RPBE gives the (0001) surface of Eu2In3Al [P3m1] (remark: on the Eu side of (0001), next to Al and Eu) an Ea(N2(g) dissociative adsorption, RPBE) of 1.33 eV, a DFT-RPBE N2 dissociation barrier relative to the adsorbed molecule of 1.64 eV and a N2 dissociation TS energy (RPBE) of 1.327 eV.